Simulation summary

cubic ZnS (110) covered by Ta2N (10-10) by r2SCAN+rVV10 (remark: this method failed a lab check: work of separation) -> work of separation 1.93 J/m²